First-principles data

Crystal; System; Functional; Remark; Electronic reaction energy ΔEr [eV]; Reaction Gibbs energy at 200 °C with all gaseous species at partial pressures of 1 bar [eV]; Reaction Gibbs energy at 300 °C with all gaseous species at partial pressures of 1 bar [eV]; Reaction Gibbs energy at 400 °C with all gaseous species at partial pressures of 1 bar [eV]
deposition of one formula unit of solid HfSi from one HfI4(g) and 5 SiHCl3(g), releasing 4 SiCl3I(g), H2(g) and 3 HCl(g); -; optB88-vdW//rev-vdW-DF2; this method missed its lab check, putting depositions too far uphill; 3.70; 2.61; 2.41; 2.20
overall deposition reaction Rh(CH2CHCH2)(CO)2(g) + 7/2 O3(g) → Rh(s) + 5 CO2(g) + 5/2 H2O(g); -; RPBE//rev-vdW-DF2; this method missed its lab check, putting depositions too far uphill; -27.59; -29.05; -29.40; -29.74
reaction MoI4(g) + N2H4(g) → MoN(s) + 1/2 H2(g) + 2 I2(g) + NH3(g); -; r²SCAN+rVV10//rev-vdW-DF2; this method missed its lab check, putting depositions too far uphill; -0.68; -1.57; -1.71; -1.85
overall reaction WF6(g) + (3/2) CH3OH(g) = W(s) + (3/2) CO(g) + 6 HF(g); -; optB88-vdW//rev-vdW-DF2; this method missed its lab check, putting depositions too far uphill; 5.46; 1.81; 1.12; 0.42
reaction Ni(tmeda)Cl2(g) + 8/3 SiH3CH3(g) → NiSi2(s) + tmeda(g) + 2/3 SiHCl3(g) + 4/3 C2H4(g) + 5 H2(g); tmeda: tetramethylethylenediamine; r²SCAN+rVV10//rev-vdW-DF2; this method missed its lab check, putting depositions too far uphill; 1.09; -1.85; -2.36; -2.87
the reaction Ru(tmm)(CO)3(g) + 6 AlH3(N(CH3)3)(g) → RuAl6(s) + 6 N(CH3)3(g) + 4/3 CH3CHCH2(g) + 3 CO(g) + 8 H2(g); tmm: trimethylenemethane; rev-vdW-DF2; this method missed its lab check, putting depositions too far uphill; -0.34; -7.64; -9.07; -10.52
balanced reaction 5 TiI4 + 30 SiH2Cl2 → Ti5Si3 + 20 SiCl3I + 16 H2 + 7 SiH4 (solid Ti5Si3, all other species gaseous); -; RPBE//rev-vdW-DF2; this method missed its lab check, putting depositions too far uphill; 6.28; 3.50; 3.08; 2.63
the reaction Co(iPr-amd)2(g) + 7/18 (CH3)2NNH2(g) → Co(s) + 17/9 HiPr-amd(g) + 7/18 CH3NCH2(g) + 5/18 CH3CN(g) + 1/3 HCN(g); HiPr-amd: N,N'-diisopropylacetamidine, iPr-amd: N,N'-diisopropylacetamidinate; optB88-vdW//rev-vdW-DF2; this method missed its lab check, putting depositions too far uphill; -0.54; -1.99; -2.28; -2.56